Crystal & Case & Theory & Remark & Vacuum level at the polarization's positive face minus that at its negative face [eV] & Change in ionisation energy from the bare film (from the bulk band edge, mean of both faces) [eV] \\
\hline
free-standing HfO$_{2}$ slab (parent phase: polar orthorhombic Pca21, orientation: (101), cation layers: 8) & polar axis c, at +1.5% biaxial strain, with 1 × (OH⁻ added on the positive face and H⁺ added on the negative face) per 37 Å² cell & r2SCAN+rVV10 & not checked against measurements; sensitive to the arrangement of H & 1.63 & 0.06 \\